Simulation summary

When a neutral Fe-on-Ni antisite in FeCoNi2 (space group P4/mmm) (32-atom cell) is calculated with DFT-r2SCAN, the DOS within ~0.4 eV of E_F is 0.601 states/eV per atom, the electron spin polarization in an energy window around E_F is -54.60 %, the total spin magnetic moment of the cell is 49.85 Bohr magnetons and the highest spin moment of any atom is 3.049 Bohr magnetons.
We ran OFR2 on I at the S position (4-fold site) in V₃S₄ (space group P6₃/m) (substitution level 1/16) and found that its DOS within ~0.4 eV of E_F is 0.504 states/eV per atom.
We ran OFR2 on Y₈Si₅As (space group I4̄) and found that its DOS within ~0.4 eV of E_F is 0.607 states/eV per atom.
We ran DFT (LDA) on Co₂FeGe₂ (space group Pmma) and found that its DOS within ~0.4 eV of E_F is 0.949 states/eV per atom, its electron spin polarization in an energy window around E_F is -33.48 % and its highest spin moment of any atom is 2.083 Bohr magnetons.
When Bi substituting for Sn (site 1 of 3) in Sn3Ge5 (space group Pmm2) (1 in 12) is calculated with r2SCAN+D3(BJ), the DOS within ~0.4 eV of E_F is 0.169 states/eV per atom.
We ran DFT (LDA) on Al at the Sn position in SnNbS₂Se₂ (space group P3̄m1) (substitution level 1/4) and found that its DOS within ~0.4 eV of E_F is 0.363 states/eV per atom.
When Mo4WAl (space group C2/m) is calculated with DFT-PBEsol, the DOS within ~0.4 eV of E_F is 0.587 states/eV per atom, the Voigt–Reuss–Hill shear modulus is 115.4 GPa, the Hill-averaged Young's modulus is 299.6 GPa, the highest zone-center phonon frequency of the computed cell is 331.0 1/cm, the alloy formation enthalpy from the C2/m parent compounds Mo₅Al and W₅Al is -23.78 meV per atom and the VRH Poisson's ratio is 0.298.
We ran DFT-PBEsol on a neutral Ag-on-Pd antisite (site 2 of 4) in Pd9AgZn2 (space group P4/mmm) (48-atom cell) and found that its DOS within ~0.4 eV of E_F is 0.842 states/eV per atom.
When WZr₂Hf₃Si₆C₁₂ (space group P31m) is calculated with SCAN+rVV10, the DOS within ~0.4 eV of E_F is 0.237 states/eV per atom.
We ran DFT-r2SCAN on a neutral missing Ta atom in Ta₂ZrK₃O₉ (space group P3̄m1) (30 atoms per supercell) and found that its DOS within ~0.4 eV of E_F is 0.344 states/eV per atom.
When In at the W position (site 2 of 2) in WN (space group P6₃mc) (substitution level 1/16) is calculated with DFT-PBEsol, the DOS within ~0.4 eV of E_F is 0.406 states/eV per atom.
When a neutral Ga vacancy in Zr4GaAl (space group P4/mcc) (24-atom cell) is calculated with DFT-r2SCAN, the DOS within ~0.4 eV of E_F is 1.018 states/eV per atom.